DFT results

compound & system & theory & remark & Ga 1s BE shift (initial state only) vs. mean Ga BE of the defect-free film [eV] & Ga 1s binding energy shift without final-state effects, relative to the same atom in the absence of the defect [eV] \\
\hline
amorphous gallium-zinc oxide (5:1 Ga:Zn) & Ga atom (bonded to 5 O; to 4 O without the defect; 2.90 Å from the defect) at interstitial H (charge -1; as a hydroxyl; nearest metals Zn at 2.2 Å, Ga at 2.6 Å, Ga at 2.7 Å, Ga at 2.8 Å and Ga at 2.9 Å) & r2SCAN & not checked against measurements; a learned potential made the glass; metals trap two of the electrons; includes a lasting rearrangement of the glass; without the cell's charged background, about 0.2 eV higher per unit of positive charge; with the core hole its sign may differ & 0.42 & 0.27 \\
amorphous In-Ga oxide (In:Ga = 1:5) & Ga atom (bonded to 4 O; 3.67 Å from the defect) at an O vacancy (charge 0; the missing O was bonded to 1 In and 2 Ga; nearest metals In at 1.4 Å, Ga at 1.5 Å, Ga at 2.5 Å, In at 3.4 Å and Ga at 3.6 Å) & r2SCAN & not checked against measurements; a learned potential made the glass; with the core hole its sign may differ & -0.35 & 0.10 \\
amorphous indium gallium zinc oxide with an atomic ratio of In:Ga:Zn = 2:3:1 & Ga atom (bonded to 4 O; 3.43 Å from the defect) at an O vacancy with one H 2.0 Å away (charge -1; as H on metal; the missing O was bonded to 1 In and 2 Ga; the metals nearest to the vacant site are In at 1.5 Å, Ga at 2.0 Å, Ga at 2.6 Å, Zn at 3.3 Å and Ga at 3.4 Å) & r2SCAN & not checked against measurements; a learned potential made the glass; it may ionize in a larger cell; metals trap two of the electrons, and in HSE06 such forms are almost never as stable as charge +1; without the cell's charged background, about 0.2 eV higher per unit of positive charge; with the core hole its sign may differ & -0.27 & -0.04 \\
amorphous In-Ga oxide (In:Ga = 1:2) & Ga atom (bonded to 5 O; 2.51 Å from the defect) at interstitial H (charge +1; as a hydroxyl; nearest metals Ga at 2.5 Å, Ga at 2.7 Å, Ga at 2.7 Å, In at 2.7 Å and Ga at 3.3 Å) & r2SCAN & not checked against measurements; a learned potential made the glass; without the cell's charged background, about 0.2 eV higher per unit of positive charge; with the core hole its sign may differ & -0.12 & 0.14 \\